Calculated properties

* gaseous ScH3⁺, doublet, rearranged, cation of: scandium trihydride: ωB97X-D3(BJ) minimum interatomic separation between Sc and H 1.776 angstrom
* gaseous ScH2(OH)⁺, doublet, rearranged, cation of: dihydrido(hydroxo)scandium: ωB97X-D3(BJ) minimum interatomic separation between Sc and H 2.173 angstrom, d(Sc–O) 1.808 angstrom